Computed values

With r2SCAN meta-GGA, we obtain for ZnTiN2 in I-42d, No. 122 a unit-cell edge length a of 4.576 angstrom, a lattice constant c of 9.132 angstrom, a density ρ of 4.906 g/cm3, an average nearest-neighbour interatomic distance of 1.952 angstrom, a minimum first-shell distance around Zn of 2.042 angstrom and a longest Zn–X distance (X = first-shell neighbor) of 2.042 angstrom.